First-principles data

r²SCAN+rVV10 run on clean (0001) face of Al2O3 in the alpha phase, surface Al atom (bonded to 3 O, and to N of the adsorbate; 0.5 Å above the adsorbate-free surface's top heavy atom) beside the adsorbed product of the step SiMe3(NMe2) → SiMe3* + NMe2*, coverage 0.73 per nm² (remark: the product may have lower forms) finished: min. Al-O bond distance = 1.75 Å, distance from Al to its farthest bonded O neighbor = 1.78 Å, Al(surface)-N(adsorbate) bond distance = 1.82 Å